rev-vdW-DF2 gives the reaction Mo(CH3C(CH2)(CH3)N)* → Mo* + CH3C(CH2)(CH3)N* on Mo/Si-terminated tetragonal MoSi2(110) (remark: this method missed its lab check; the saddle has no imaginary mode on a rigid slab) an energy barrier for the surface reaction from the adsorbed initial state of 1.05 eV.
ωB97X-D3(BJ) predicts that gaseous BCl3(PMe3)⁺ (doublet, in loosely held pieces, cation of: trichloro(trimethylphosphine)boron) has a stockholder (Hirshfeld) charge on B of 0.17 e, a lowest Hirshfeld (stockholder) charge at any one chlorine centre of -0.03 e, a highest q_Hirshfeld among the Cl atoms of 0.01 e, a Hirshfeld spin density on B of 0.00, a minimum stockholder (Hirshfeld) spin population at an individual Cl atom of 0.00 and a highest Hirshfeld atomic spin density on any Cl atom of 0.05.